RPBE-D3(0) on r2SCAN+rVV10 geometries gives one CO molecule on free-standing monolayer 1H-MoS2 with a hole of one ring (three Mo and three S columns) (remark: r2SCAN+rVV10 missed its lab check on the few such cases measured; the empty sheet may be in a higher spin state; one such state, which may not be the lowest) an energy of the chemisorbed state relative to the free gas molecule of -1.55 eV.
RPBE-D3(0) on r2SCAN+rVV10 geometries predicts that one H2O molecule on free-standing monolayer h-BN with a four-atom hole (one N and its three neighbours) whose 6 rim atoms each carry one H (remark: r2SCAN+rVV10 missed its lab check on the few such cases measured; partly strain, at r2SCAN+rVV10's lattice constant) has a ΔE (free gas → permeation TS) of 0.58 eV and a translocation barrier measured from the physisorption minimum of 0.92 eV.